DFT results

F solute at the Σ5(210)[001] STGB in fcc Au, solute swapped for an Au atom 1.3 Å from the plane of the boundary, one per 0.76 nm² of boundary area; r2SCAN (remark: this method missed its lab check); segregation energy from a substitutional site in bulk Au (negative if bound) -0.34 eV